Computed values

When CHCCHCC(ads) on (Al,Co)-terminated CoAl(110) with O preadsorbed at 4.4 nm⁻² (surface cell area 0.91 nm²) is calculated with rev-vdW-DF2 (remark: this method missed its lab check on clean surfaces; the layer rearranges into a lower form than its reference), the formation energy ΔEf with respect to gaseous CH4 and H2 is 6.46 eV and the weakening of adsorption relative to the clean surface (positive if weaker) is 0.49 eV.